r²SCAN+rVV10 predicts that SbSe [No. 12] has an average Sb Bader charge of 0.64 e and an average Se Bader charge of -0.64 e.

r²SCAN+U gives BaNiF₅ [No. 19] an average Ba Bader charge of 1.76 e, an average Ni Bader charge of 1.73 e and an average F Bader charge of -0.70 e.

r²SCAN gives Zr₂Rh₅Sn [No. 55] an average Zr Bader charge of 1.74 e, an average Rh Bader charge of -0.78 e and an average Sn Bader charge of 0.43 e.

r²SCAN gives Mg2GaGe [Amm2] an average Mg Bader charge of 1.57 e, an average Ga Bader charge of -1.32 e and an average Ge Bader charge of -1.82 e.

r²SCAN gives La₂Ni₄Si₃P [No. 99] an average La Bader charge of 1.53 e, an average Ni Bader charge of -0.38 e, an average Si Bader charge of -0.20 e and an average P Bader charge of -0.95 e.

r²SCAN predicts that La2MgIn [Fm-3m] has an average La Bader charge of 0.99 e, an average Mg Bader charge of -0.20 e and an average In Bader charge of -1.79 e.

r²SCAN predicts that Ta₂Pd₉Au [No. 123] has an average Ta Bader charge of 1.63 e, an average Pd Bader charge of -0.33 e and an average Au Bader charge of -0.26 e.

r²SCAN predicts that Sr₃CdPdO₆ [No. 167] has an average Sr Bader charge of 1.60 e, an average Cd Bader charge of 1.19 e, an average Pd Bader charge of 1.37 e and an average O Bader charge of -1.22 e.